Simulation summary

Within LAK on r2SCAN geometries, an O atom (bonded to 1 In, 1 Ga and 1 Zn; 2.84 Å from the defect) at interstitial H (charge -1; as H on metal; nearest metals In at 1.8 Å, In at 2.0 Å, Ga at 2.7 Å, Zn at 2.7 Å and Zn at 3.0 Å) in amorphous form of InGaZnO4 (remark: such values missed their lab check; a learned potential made the glass; usually not the lowest form at this charge; includes a lasting rearrangement of the glass) is found to have a ¹⁷O quadrupolar coupling constant C_Q of 4.37 MHz.